Crystal	Space group	Theory	Result
C8H8ClN3O5Ru	P-1	r2SCAN+rVV10	number of 2p electrons per nitrogen atom in filled states 3.5; DOS-weighted average of E − E_VBM over occupied N 2p states -5.80 eV; number of 1s electrons per hydrogen atom in filled states 0.6; DOS-weighted average of E − E_VBM over occupied H 1s states -6.58 eV; number of 3p electrons per chlorine atom in filled states 5.6; DOS-weighted average of E − E_VBM over occupied Cl 3p states -1.74 eV
rhombohedral Sc8C3OS4	#166	DFT-r2SCAN	number of 3p electrons per sulfur atom in filled states 4.8; occupied S 3p band centre relative to EF -4.90 eV
BaCo6Ga12	R-3m	DFT-r2SCAN	number of 5p electrons per barium atom in filled states 5.9; occupied Ba 5p band centre relative to EF -13.63 eV; number of 3d electrons per cobalt atom in filled states 8.0; occupied Co 3d band centre relative to EF -1.62 eV; number of 4s electrons per gallium atom in filled states 1.1; occupied Ga 4s band centre relative to EF -6.38 eV
cubic LaInF6	#225	DFT-r2SCAN	number of 5d electrons per lanthanum atom in filled states 0.8; DOS-weighted average of E − E_VBM over occupied La 5d states -1.36 eV; number of 4f electrons per lanthanum atom in filled states 0.2; DOS-weighted average of E − E_VBM over occupied La 4f states -0.78 eV; number of 5s electrons per indium atom in filled states 0.4; DOS-weighted average of E − E_VBM over occupied In 5s states -3.60 eV
tetragonal Mg2IrZn6	#136	DFT-r2SCAN	number of 5d electrons per iridium atom in filled states 8.7; occupied Ir 5d band centre relative to EF -2.59 eV; number of 3d electrons per zinc atom in filled states 10; occupied Zn 3d band centre relative to EF -7.80 eV
BaLaCu2O5	P4/mmm	DFT-r2SCAN	number of 5p electrons per barium atom in filled states 5.9; occupied Ba 5p band centre relative to EF -10.99 eV; number of 5d electrons per lanthanum atom in filled states 1.2; occupied La 5d band centre relative to EF -3.27 eV; number of 4f electrons per lanthanum atom in filled states 0.3; occupied La 4f band centre relative to EF -2.02 eV
tetragonal Na2CaCeF8	#119	DFT-r2SCAN	number of 5d electrons per cerium atom in filled states 1.1; DOS-weighted average of E − E_VBM over occupied Ce 5d states -2.41 eV; number of 4f electrons per cerium atom in filled states 0.8; DOS-weighted average of E − E_VBM over occupied Ce 4f states -1.20 eV; number of 2p electrons per fluorine atom in filled states 5.6; DOS-weighted average of E − E_VBM over occupied F 2p states -1.31 eV
Rb2PuI6	P-1	r2SCAN+rVV10	number of 4p electrons per rubidium atom in filled states 6.0; DOS-weighted average of E − E_VBM over occupied Rb 4p states -10.16 eV; number of 6d electrons per plutonium atom in filled states 2.5; number of 5f electrons per plutonium atom in filled states 5.1; DOS-weighted average of E − E_VBM over occupied Pu 5f states -1.24 eV; number of 5p electrons per iodine atom in filled states 5.3